DFT results

diffusion of the pair of substitutional Cu and a vacancy on Ni sites along the (110) twin boundary in MnP-type NiSi by r2SCAN meta-GGA (remark: not checked against measurements) -> segregation energy from the same defect in bulk NiSi (negative if bound) -0.65 eV